Compound  System  Theory  Remark  ΔEB(Ti 2p3/2) relative to the substrate line [eV]  Initial-state component of the Ti 2p3/2 binding energy shift with respect to the substrate line [eV]  ΔBE_final(Ti 2p3/2) vs. substrate peak [eV]
clean (101) face of TiO2 in the anatase structure  surface Ti atom (bonded to 5 O, and to O of the adsorbate; 0.7 Å below the adsorbate-free surface's top heavy atom) beside intact adsorbed acetone, coverage 0.86 per nm²  r²SCAN ΔSCF on r²SCAN+rVV10 geometries  less sure for a transition metal in a compound  0.07  -0.11  0.18